Task: estimate the GGA-PBEsol result for the C-polar (111) surface of zinc-blende SiC at −3% applied strain with CN at two-thirds of the sites and arsenic at the rest (remark: counted from the hydrogen-terminated face).
Answer: change in surface stress -5.89 N/m

Q: What does PBE-D3(BJ) give for the SiO2 molecular sieve with the ATO structure at 1 bar and 345 K?
A: The energy relative to quartz is 8.5 kJ/mol per T.